1. orthorhombic Ca3Au6Si5Ge (space group Fmm2, No. 42): PBEsol mean Si–neighbor distance (5 nearest neighbors) 2.496 angstrom
2. Ca3Cu3Ga6SnSi2 (space group C2): r2SCAN mean Si–neighbor distance (5 nearest neighbors) 2.452 angstrom, mean Sn–neighbor distance (5 nearest neighbors) 2.689 angstrom